First-principles data

Crystal, Symmetry, Functional, Result
Ba5Ta2O10, Cmc21, DFT (r2SCAN), refractive index for light polarized along the a axis 1.958; refractive index nb (E ∥ b) 1.977; refractive index for light polarized along the c axis 2.016
hexagonal BN, -, r2SCAN+rVV10, "constant-volume specific heat (Cv, 298 K) 0.781 kJ/(kg K)"